Computed values

[vdW-DF-cx] BaO4 (#15) (remark: doubtful: it includes the strain energy of another functional's geometry): ΔHf = -1.25 eV/atom
[HSE06 hybrid DFT] Mg2Cd3S2Se3 (Cm): ΔHf = -1.05 eV/atom
[rev-vdW-DF2] Sn2VSe6 (#148), freestanding sheet, 1 layer: ΔHf = -0.32 eV/atom
[r2SCAN meta-GGA] IrWO5 (Amm2): ΔHf = -1.50 eV/atom
[DFT (PBEsol)] Hf3Ni4Ge2Si2 (Immm): ΔHf = -0.85 eV/atom
[HSE06 hybrid DFT] KHI2 (#140): ΔHf = -0.86 eV/atom
[r2SCAN meta-GGA] Cu2Pd3Mg (#164): ΔHf = -0.38 eV/atom
[r2SCAN+rVV10] BiSc2SbTe6 (#6) (remark: doubtful: it includes the strain energy of another functional's geometry): ΔHf = -0.80 eV/atom
[r2SCAN-L] Ta6Hf2SiGe3 (#5) (remark: doubtful: it includes the strain energy of another functional's geometry): ΔHf = -0.40 eV/atom
[DFT (PBEsol)] Au2HgSiSSe3 (Cm): ΔHf = -0.15 eV/atom
[r2SCAN meta-GGA] rhodium diantimonide (#14): ΔHf = -0.50 eV/atom
[DFT (PBEsol)] Al3In2Sb5 (#119): ΔHf = -0.09 eV/atom
[r2SCAN+rVV10] Sn2AuNi2 (#156): ΔHf = -0.18 eV/atom
[DFT (PBEsol)] PtCu3RuTa (#160): ΔHf = -0.06 eV/atom
[PET-MAD-S 1.6 (machine-learned potential)] Ir8W (#139): ΔHf = -0.13 eV/atom
[r2SCAN meta-GGA] AlZn2Y4Mg (#166): ΔHf = -0.33 eV/atom
[PET-OMat-S (machine-learned potential)] Al2Ga3N3As2 (#160): ΔHf = -0.34 eV/atom
[SevenNet-l3i5 (machine-learned potential)] Au2Pd10SbAs (#139): ΔHf = -0.22 eV/atom
[rev-vdW-DF2] W3SeS4Te (#8): ΔHf = -0.73 eV/atom
[rev-vdW-DF2] ScLaSe3 (P21/m) (remark: doubtful: it includes the strain energy of another functional's geometry): ΔHf = -1.84 eV/atom
[PET-OMat-S (machine-learned potential)] Zn3SeTe2 (#9): ΔHf = -0.54 eV/atom
[DFT-LDA] CeRuSn (C2/m) (remark: doubtful: it includes the strain energy of another functional's geometry): ΔHf = -0.55 eV/atom
[r2SCAN meta-GGA] Sr4Ba4SiGe3 (#215): ΔHf = -0.56 eV/atom
[DFT-LDA] LaPt4Ga6 (P-6m2) (remark: doubtful: it includes the strain energy of another functional's geometry): ΔHf = -0.79 eV/atom
[r2SCAN meta-GGA] Ti3MoPt (Cmcm): ΔHf = -0.58 eV/atom
[r2SCAN+rVV10] Al2NiPtTi2 (#187): ΔHf = -0.72 eV/atom
[HSE06 hybrid DFT] Ag4Pd2InSb (Immm): ΔHf = -0.19 eV/atom
[rev-vdW-DF2] K2Na2PdPtAs4 (C2/m) (remark: doubtful: it includes the strain energy of another functional's geometry): ΔHf = -0.47 eV/atom
[DFT (PBEsol)] VYSe4 (#88): ΔHf = -0.91 eV/atom
[PET-MAD-S 1.6 (machine-learned potential)] AlAuSr2 (#160): ΔHf = -0.51 eV/atom
[MACE-MPA-0 (machine-learned potential)] scheelite-type caesium pertechnetate: ΔHf = -1.89 eV/atom
[OFR2] NiZnAs (P4/nmm) (remark: doubtful: it includes the strain energy of another functional's geometry): ΔHf = -0.24 eV/atom